Simulation summary

A neutral silicon-on-germanium antisite (SiGe) (site 1 of 3) in ordered WGe0.75Si1.25 [Cm, #8] (36-atom supercell) was studied in DFT (PBEsol), where its electronic DOS in a window of about ±0.4 eV centered on the Fermi energy equals 0.175 states/eV per atom. A neutral N vacancy (site 3 of 3) in Ga3AlN3As [P3m1] (32-atom cell) was studied in WC, where its electronic DOS in a window of about ±0.4 eV centered on the Fermi energy equals 0.192 states/eV per atom.